DFT results

Calculations on [RuO2(C3H3O4)(OH)(H2O)](aq) (trigonal bipyramidal, triplet, ligand bound by 1 carboxyl O, protonated at carboxyl O; ligand, in any protonation state: malonate) with ωB97M-V/SMD//B3LYP-D4 with no outer waters yield an IAO-derived charge on the ruthenium atom of 1.77 e, an intrinsic-atomic-orbital partial charge of the malonate ligand of -0.61 e, an IAO charge on the hydroxide ligand of -0.37 e, a mean IAO partial charge per oxo oxygen of -0.50 e, a net charge of the inner-sphere water molecule in the intrinsic atomic orbital basis of 0.22 e and an intrinsic atomic orbital (IAO) charge of the most positive hydrogen of 0.455 e.
With ωB97M-V/SMD//B3LYP-D4 with no outer waters, we obtain for [Ru(C2H8N2)2(H2O)2]²⁺ in aqueous solution (octahedral, singlet, ligand bound by 4 amine N; ligand, in any protonation state: ethylenediamine) an IAO-derived charge on the ruthenium atom of 0.72 e, a mean intrinsic atomic orbital charge per ethylenediamine ligand of 0.49 e, an average H2O ligand charge (IAO) of 0.15 e and an intrinsic atomic orbital (IAO) charge of the most positive hydrogen of 0.431 e.